First-principles data

* CdAlSbTe (R3m), temperature: 600, bands: hse06, doping: 20: Boltzmann transport at a constant relaxation time (r2SCAN's bands fitted to HSE06's, with spin-orbit coupling) thermopower at 600 K for electron doping of 10²⁰ cm⁻³ within the constant scattering time approximation -148 μV K⁻¹, conductivity effective mass at an electron concentration of 10²⁰ cm⁻³ and 600 K 0.22 m0, Fermi surface complexity factor at 600 K for an electron concentration of 10²⁰ cm⁻³ 4.9, doping-optimized n-type power factor at 600 K for a 10 fs scattering time 39.4 μW/(cm K²), best-axis power factor S²σ at optimal electron doping at 600 K for a relaxation time of 10 fs 51.4 μW/(cm K²), n-type power factor anisotropy at 600 K (best-axis peak over worst-axis value at the same doping) 3.1
* ZnS (zinc sulfide) (P6_222), temperature: 600, bands: hse06, doping: 20: Boltzmann transport at a constant relaxation time (r2SCAN's bands fitted to HSE06's, with spin-orbit coupling) thermopower at 600 K for electron doping of 10²⁰ cm⁻³ within the constant scattering time approximation -65 μV K⁻¹, conductivity effective mass at an electron concentration of 10²⁰ cm⁻³ and 600 K 0.24 m0, Fermi surface complexity factor at 600 K for an electron concentration of 10²⁰ cm⁻³ 1.0, doping-optimized n-type power factor at 600 K for a 10 fs scattering time 4.8 μW/(cm K²), best-axis power factor S²σ at optimal electron doping at 600 K for a relaxation time of 10 fs 4.9 μW/(cm K²), n-type power factor anisotropy at 600 K (best-axis peak over worst-axis value at the same doping) 1.1
* ordered Bi2Te1.5Se1.5 (R3m), temperature: 600, bands: hse06, doping: 20: Boltzmann transport at a constant relaxation time (r2SCAN's bands fitted to HSE06's, with spin-orbit coupling) thermopower at 600 K for electron doping of 10²⁰ cm⁻³ within the constant scattering time approximation -83 μV K⁻¹, conductivity effective mass at an electron concentration of 10²⁰ cm⁻³ and 600 K 0.41 m0, Fermi surface complexity factor at 600 K for an electron concentration of 10²⁰ cm⁻³ 0.7, doping-optimized n-type power factor at 600 K for a 10 fs scattering time 4.1 μW/(cm K²), best-axis power factor S²σ at optimal electron doping at 600 K for a relaxation time of 10 fs 6.2 μW/(cm K²), n-type power factor anisotropy at 600 K (best-axis peak over worst-axis value at the same doping) 239.7